Simulation summary

With PBEsol on r2SCAN geometries, we obtain for F on O's site (2.7 Å into the monoclinic HfO2(001) from the electrode's outer plane; nearest its centre are F at 0.0 Å, Hf at 2.1 Å and Hf at 2.1 Å) in a stack of monoclinic HfO2(001) between Ti3AlC(001) electrodes (remark: atoms' shifts narrowly missed their lab check; one small model of the interface; atoms move off their sites; the stack's own moments are left out) a defect-induced Hf 4f BE shift without final-state effects (one atom 2.1 Å from the defect center, lower signed value of the 2 site types there) of -0.22 eV, an initial-state Hf 4f core-electron binding energy shift (ΔCEBE) induced by the defect on one atom lying 2.1 Å from its centre, the higher in value of 2 classes at that radius of 0.09 eV, an O 1s ΔBE due to the defect (initial state, single atom, r = 2.5 Å from the defect centre) of -0.44 eV, an O 1s ΔBE due to the defect (initial state, single atom, r = 2.6 Å from the defect centre) of -0.19 eV, a defect-induced O 1s BE shift without final-state effects (one atom 2.9 Å from the defect center, lower signed value of the 2 site types there) of -0.04 eV and an initial-state O 1s core-electron binding energy shift (ΔCEBE) induced by the defect on one atom lying 2.9 Å from its centre, the higher in value of 2 classes at that radius of 0.18 eV.
Calculations on an O vacancy with added 2 F (charge 0; at the interface; nearest its centre are F at 1.0 Å, Hf at 1.6 Å and F at 1.7 Å) in a stack of orthorhombic Hf0.5Zr0.5O2(100)/amorphous SiO2 stack with PBEsol on HSE06 geometries (remark: atoms' shifts narrowly missed their lab check; one small model of the interface; the alloy is an ordered stand-in) yield a Hf 4f ΔBE due to the defect (initial state, single atom, r = 1.6 Å from the defect centre) of -0.25 eV, an O 1s ΔBE due to the defect (initial state, single atom, r = 2.4 Å from the defect centre) of -0.20 eV, an O 1s ΔBE due to the defect (initial state, single atom, r = 2.5 Å from the defect centre) of -0.02 eV, a defect-induced O 1s BE shift without final-state effects (one atom 2.7 Å from the defect center, lower signed value of the 2 site types there) of 0.04 eV, an initial-state O 1s core-electron binding energy shift (ΔCEBE) induced by the defect on one atom lying 2.7 Å from its centre, the higher in value of 2 classes at that radius of 0.23 eV and a Si 2p ΔBE due to the defect (initial state, single atom, r = 2.7 Å from the defect centre) of 0.19 eV.
Calculations on interstitial H (charge -1; 1.8 Å into the amorphous SiO2 from the SiO2/Hf0.5Zr0.5O2 interface nearest the channel's lower face; nearest its centre are H at 0.0 Å, Hf at 1.9 Å and O at 2.6 Å) in a stack of Hf0.5Zr0.5O2/SiO2/(001) Si heterostructure with PBEsol on HSE06 geometries (remark: atoms' shifts narrowly missed their lab check; one small model of the interface) yield a Hf 4f ΔBE due to the defect (initial state, single atom, r = 1.9 Å from the defect centre) of -0.95 eV, an O 1s ΔBE due to the defect (initial state, single atom, r = 2.6 Å from the defect centre) of -0.69 eV, a defect-induced O 1s BE shift without final-state effects (one atom 2.7 Å from the defect center, lower signed value of the 2 site types there) of -0.66 eV, an initial-state O 1s core-electron binding energy shift (ΔCEBE) induced by the defect on one atom lying 2.7 Å from its centre, the higher in value of 2 classes at that radius of -0.55 eV, an O 1s ΔBE due to the defect (initial state, single atom, r = 2.9 Å from the defect centre) of -0.23 eV and an O 1s ΔBE due to the defect (initial state, single atom, r = 3.0 Å from the defect centre) of -0.39 eV.